Calculated properties

crystal & symmetry & system & method & remark & result \\
\hline
the aqueous cleavage of the Si-F bond of Si(SiH3)3-F (a cluster model of silicon after a halogen's etch) by water (helped by H3PO4) & - & 3 further explicit waters, etchant at 1 mol/L, direct path with no adduct & ωB97M-V/C-PCM//B3LYP-D4 & this method missed its lab check & free energy of the pre-reaction complex with respect to the isolated reactants at 25 °C 19.4 kJ mol⁻¹; G$_{rel}$ of the TS (Si–O formation + Si–F scission + 4 H transfers, 25 °C, zero at isolated reactants) 83.2 kJ mol⁻¹; Gibbs free energy of the product complex relative to the separated reactants at 25 °C 31.5 kJ mol⁻¹ \\
NiSi & Pnma & Al-O pair (Al on Si's site and O off-centre on a vacant Ni site), MnP type structure, 96-site supercell, 3.64 Å apart, on lattice sites 4.09 Å apart, sharing no host neighbours, O beside 3 Si & RPBE on rescaled r²SCAN geometries & not checked against measurements; may include binding to the vacancy beside O & binding energy (positive for attraction) 0.006 eV \\
OH-terminated amorphous SiO$_{2}$ (4.1 OH nm⁻²) & - & bis(ethylcyclopentadienyl)ruthenium adsorbed on a full inhibitor layer of (diethylamino)trimethylsilane (bound by SiMe3(NEt2) + H* → SiC3H9* + C4H11N; 2.8 per nm²), less one molecule per cell,, lateral cell area: 1.45 nm² & transition-state theory on rev-vdW-DF2//r²SCAN+rVV10 & not checked against measurements; one patch of a glass that a learned potential made; the slab has a lower form; with estimated vibrations & Arrhenius parameter E$_{a}$ of molecular desorption at 250 °C 0.63 eV; decadic logarithm of the molecular desorption rate constant in s⁻¹ at 150 °C 10.7; decadic logarithm of the molecular desorption rate constant in s⁻¹ at 250 °C 12.1; decadic logarithm of the molecular desorption rate constant in s⁻¹ at 350 °C 13.1 \\
amorphous Si3N4 with 4.3 NH2 and 4.3 NH per nm² & - & full inhibitor layer of ethanethiol (bound by EtSH + NH2* → C2H5S* + NH3), 1.16 nm² cell, 3.4 molecules per nm² & r²SCAN+rVV10 & this method missed its lab check on layers' densities and losses; one patch of a glass that a learned potential made; the slab has a lower form; this layer may not form & mean reaction energy per molecule -0.19 eV; ΔE$_{r}$ of re-attaching the weakest-held molecule -0.11 eV \\
InGaZnO$_{4}$ with an amorphous structure & - & Ga atom (neighbours O at 1.82, 1.83 and 1.85 Å; H at 1.63 Å; nearest metal Zn at 2.70 Å; 1.63 Å from the defect) at an O vacancy holding two H (charge +2; as one H on metal and a hydroxyl; the missing O was bonded to 1 In, 1 Ga and 1 Zn; nearest metals Zn at 1.9 Å, Ga at 2.0 Å, In at 2.5 Å, Ga at 2.7 Å and Ga at 3.1 Å) & r2SCAN meta-GGA & such values missed their lab check; a learned potential made the glass & gallium-71 quadrupolar coupling C_Q -13.0 MHz; quadrupolar asymmetry 0.35 \\
amorphous fluorinated silicon oxide (SiOF) with 7 at.% fluorine (simulation cell Si$_{36}$F$_{8}$O$_{68}$) & - & reaction Si-O + HF → Si-F + H-O of one molecule with one Si-O bond, one representative site, d(Si–O) = 1.62 Å, ∠Si–O–Si = 142°, attacked Si bound to 4 O, leaving O to 2 Si & r²SCAN on r²SCAN+rVV10 geometries & the same calculation in r2SCAN+rVV10 missed its lab check on reaction energies; the glass is a bond-switching model & net reaction energy E$_{rxn}$ (reference: molecule in vacuum and empty glass matrix, negative values favorable) 0.18 eV \\
bare amorphous Al2O3 & - & ligand transfer O* + SO2Cl2 → O-SO2Cl* + Cl*, which hands Cl to a top Al atom (originally bonded to 3 O), 1.11 nm² cell & r²SCAN+rVV10 & one patch of a glass that a learned potential made & change in zero-point energy from the adsorbed state to the transition state -0.04 eV; ΔZPE‡ (separated reactants → TS) 0.01 eV; ZPE correction to the adsorption energy before reaction 0.05 eV; zero-point energy correction to the reaction energy, from separated reactants to product 0.06 eV \\
gas-phase DEA reaction CFClBrI + e⁻ → CFClBr⁻ + I & - & - & r²SCAN-D4//ωB97X-D3(BJ) & not checked against measurements & 0 K thermochemical threshold energy -0.42 eV \\
NiAl & Pm-3m & interstitial O, most stable site, O taken from H2O with release of H2 & RPBE on rescaled r²SCAN geometries & not checked against measurements & heat of solution without zero-point correction 2.12 eV; ZPE-corrected solution energy (ZPE from r2SCAN) 1.92 eV \\
In-Zn-O in the amorphous phase (In:Zn at. ratio 1:3) & - & Zn atom (bonded to 4 O; 3.64 Å from the defect) at an O vacancy holding one H (charge +1; as H on metal; the missing O was bonded to 1 In and 3 Zn; nearest metals Zn at 1.9 Å, Zn at 2.0 Å, In at 2.3 Å, Zn at 2.4 Å and Zn at 3.1 Å) & r2SCAN meta-GGA & such values missed their lab check; a learned potential made the glass & ⁶⁷Zn quadrupolar coupling constant C_Q 18.2 MHz; quadrupolar asymmetry 0.87 \\
thiophene adsorbed on TiN(111), with a full layer of O in the places of the next N, and H on one O in three & - & 1.08 intact molecules per nm² & rev-vdW-DF2 & not checked against measurements; an idealized termination & adsorption energy, defined as E(adsorbate/surface) − E(surface) − E(free adsorbate) -0.47 eV \\
m-ZrO$_{2}$ & - & zirconium-site platinum (PtZr), μ$_{i}$ = μ$_{i}$(pure element) for every species & rev-vdW-DF2 with HSE06 band edges & not checked against measurements & defect formation energy at mid-gap 10.12 eV; energetically most favorable charge state, Fermi level halfway between VBM and CBM 0.00 e \\
single Mg dopant replacing a host atom 1.5 Å under the W(100) surface & - & - & r²SCAN+rVV10 on rescaled rev-vdW-DF2 geometries & the same calculation in rev-vdW-DF2 missed its lab check on pure metals & substitution energy E$_{sub}$ (Mg on the W site, elemental solid reference states) 1.60 eV; energy change on moving the impurity to this site from an equivalent site 4.6 Å below the surface -0.17 eV \\
AlHCl$_{2}$/Ni(111) & - & - & r²SCAN+rVV10//rev-vdW-DF2 & the same calculation in rev-vdW-DF2 missed its lab check on binding energies; some starts fell apart, so it may be short-lived & harmonic-oscillator adsorption free energy at 10 Pa, 200 °C -0.89 eV; harmonic-oscillator adsorption free energy at 10 Pa, 300 °C -0.64 eV; harmonic-oscillator adsorption free energy at 10 Pa, 400 °C -0.40 eV \\
anatase TiO2 with 2 Sb for Ti and 2 N for O in 8 formula units & - & lowest arrangement found, stress-free, space group Pmm2, the ideal anatase cell's axes a ≤ b & DFT-LDA & the same calculation in r2SCAN+rVV10 missed its lab check; functionals disagree on whether it's polar; the cell is polar, so this may be a frozen ferroelectric's response & soft TO mode frequency for E ∥ a 144 cm⁻¹; b-axis soft-mode frequency 50 cm⁻¹; soft phonon frequency for polarization along c 349 cm⁻¹; soft-mode fraction of the ionic dielectric tensor component ε$_{ion}$,aa 0.17; proportion of the ionic dielectric response along b arising from the soft phonon 0.27; soft-mode fraction of the ionic dielectric tensor component ε$_{ion}$,cc 0.28 \\
isolated B⁰–V⁰ atom pair & - & lowest-energy state found, zero impact parameter, as a function of c.m. collision energy & scalar-relativistic PBE0 & not checked against measurements & distance of closest approach at 1000 eV 0.3082 Å; distance of closest approach at 3000 eV 0.1852 Å \\